DFT results

Ag6Ga3Al2 (space group R-3m); r2SCAN (remark: metallic, and in good metals electrons carry most of the heat); bulk modulus divided by modulus of rigidity 5.41; longitudinal wave speed c_L 3.77 km s⁻¹; shear wave velocity 1.45 km s⁻¹; average sound velocity 1.65 km s⁻¹; T_Debye 192 K; minimum lattice thermal conductivity 0.57 W/m-K
tetragonal Nb2Ru5GaB2 (space group P4/mbm); r2SCAN; unscreened plasma energy of the conduction electrons 3.60 eV; smallest principal Drude plasma energy ħω_p 1.97 eV; ħω of the lowest plasmon 14.72 eV; opaque-surface solar absorptance α_sol 46 %; daylight transmittance of a 10 nm film 15 %; width of the hyperbolic region 0.05 eV
trigonal Mg2PdAl6 (space group P-3m1); r2SCAN; DOS at the Fermi level 0.31 per eV per atom
Zr12PdZn3 (space group P4/mmm); r2SCAN; atomic volume 20.4 Å^3/atom
tetragonal CrNiPt2 (space group I4/mmm); r2SCAN; interband imaginary permittivity ε″ at 3 eV 16; interband imaginary permittivity ε″ at 5 eV 6.4
triclinic La4Co3FeO12 (space group P-1); r2SCAN+U; rigidity modulus 79.4 GPa; elastic modulus 207 GPa; Poisson's ratio ν 0.31; density 7.06 g cm⁻³; bulk modulus B 179 GPa; elastic anisotropy (universal index) 0.16
monoclinic InGaTe3 (space group P21/c); r2SCAN+rVV10; ΔH_f -0.36 eV/atom
V4WMn5 (space group P4/mmm); r2SCAN (remark: metallic, and in good metals electrons carry most of the heat); bulk modulus divided by modulus of rigidity 1.31; longitudinal wave speed c_L 5.05 km s⁻¹; shear wave velocity 3.10 km s⁻¹; average sound velocity 3.42 km s⁻¹; T_Debye 431 K; minimum lattice thermal conductivity 1.1 W/m-K
trigonal SrMgBe2H8 (space group P-3); r2SCAN; 1s orbital population per H atom (occupied states) 1.3; occupied H 1s band center relative to the valence band maximum -1.99 eV
monoclinic BaPd2Sn2 (space group P21/m); r2SCAN; CIE L* 83; CIELAB red-green coordinate a* -3; CIELAB b* 22; chroma C* 22
tetragonal CsAcF4 (space group P4/mmm); r2SCAN; valence-band separation E_v1 − E_v2 0.07 eV
rhombohedral Na2TlBiCl6 (space group R3); r2SCAN+rVV10; E_above_hull 28 meV/atom; E_coh per atom 3.09 eV/atom; density 3.96 g cm⁻³; formation energy E_f calculated with spin–orbit coupling (SOC) -1.526 eV/atom